{"formula": "4H-SiC", "sg": "P63mc", "case": "Be on C's site, 4H polytype, charge +1, spin 3/2, on the quasi-cubic site of C, about C3v symmetry, nucleus: C with 4 Si at 1.87 to 1.89 Å, 3.17 Å from the atom with the most spin, mean of 3 alike", "xc": "HSE", "remark": "this charge is never the stable one", "isotropic ¹³C hyperfine coupling a [MHz]": 5.05, "axial ¹³C hyperfine coupling b (A∥ = a + 2b) [MHz]": 1.93, "net spin on the atom (in its Voronoi cell) [electrons]": 0.053, "net s spin on the atom (in its PAW sphere) [electrons]": 0.003, "net p spin on the atom (in its PAW sphere) [electrons]": 0.030}